formula, case, method, remark, ΔE_ads (negative means binding) [eV]
butanal adsorbed on amorphous SiO2 with 4.1 Si-CH3 per nm², "coverage 0.69 per nm², intact", rev-vdW-DF2//r2SCAN+rVV10, "not checked against measurements; one small patch, and a learned potential made the glass; at best metastable, as a reacted form is lower in r2SCAN+rVV10", -0.53
phenol adsorbed on amorphous Al2O3 with 7.2 OH per nm², "coverage 0.90 per nm², intact", HSE06-D3//r2SCAN+rVV10, "not checked against measurements; one small patch, and a learned potential made the glass; the surface is metastable, as it has a lower form", -1.24
COS on fluorinated monoclinic HfO2(-111) with 18.3 F/nm², "coverage 0.76 per nm², intact", HSE06-D3//r2SCAN+rVV10, "not checked against measurements; the surface is metastable, as it has a lower form; a bond of the surface opens", -0.45
"Cl2 adsorbed on Si(111), with one H on each top Si atom", "coverage 0.87 per nm², intact", RPBE-D3//r2SCAN+rVV10, "not checked against measurements; at best metastable, as a reacted form is lower in r2SCAN+rVV10", -0.20